Computed values

r²SCAN molecular dynamics gives one impact of a neutral 25 eV He atom on clean W(100) (incident along the normal, on a line that passes 1.18 Å from W at the top and 1.37 Å from W 1.5 Å below the top, slab at 0 K) (remark: not checked against measurements; one trajectory, not a mean) a reflected He kinetic energy of 20.98 eV, a reflected He energy as a percentage of its incident energy of 83.9 %, an outgoing angle of the reflected helium atom with respect to the surface normal of 24 ° and a scattering angle θ of reflected helium (from the direction of incidence) of 156 °.